DFT results

[DFT-r2SCAN] Hf2ZrN2 (space group R-3m): elastic stiffness constant C11 = 423 GPa, elastic stiffness constant C12 = 100 GPa, elastic stiffness constant C13 = 125 GPa, elastic stiffness constant C33 = 405 GPa, elastic stiffness constant C44 = 134 GPa, elastic stiffness constant C14 = -27.3 GPa